First-principles data

Calculations on a hydroxyl's O at interstitial H (charge +1) in amorphous InGaO_x (In/Ga = 2/1) with r2SCAN with a full core hole (remark: such values missed their lab check; a learned potential made the glass; some sites include a lasting rearrangement of the glass) yield a scatter (1σ) of the shift of the centroid of the O K-edge absorption (over 33 sites) of 0.25 eV, a shift of the centroid of the O K-edge absorption (relative to the same atom without the defect, mean over the 7 sites where it's bonded to 2 In) of 0.73 eV, a shift of the centroid of the O K-edge absorption (relative to the same atom without the defect, mean over the 4 sites where it's bonded to 2 In and 1 Ga) of 0.76 eV, a shift of the centroid of the O K-edge absorption (relative to the same atom without the defect, mean over the 11 sites where it's bonded to 3 In) of 0.95 eV, a shift of the centroid of the O K-edge absorption (relative to the same atom without the defect, mean over the 3 sites where it's bonded to 1 In and 1 Ga) of 0.95 eV and a shift of the centroid of the O K-edge absorption (relative to the same atom without the defect, mean over the 7 sites where it's bonded to 1 In and 2 Ga) of 0.98 eV.